| Formula | Theory | Remark | Calculated Tauc gap [eV] | Refractive index at 633 nm |
|---|---|---|---|---|
| amorphous Hf64Al36 oxide | r²SCAN with HSE06's shift | a learned potential made the glass | 5.60 | 1.970 |
| glassy Si-Zr-O-N (cation ratio Si:Zr = 92:8, N/(N+O) = 0.1) | r²SCAN with HSE06's shift | a learned potential made the glass | 5.31 | 1.571 |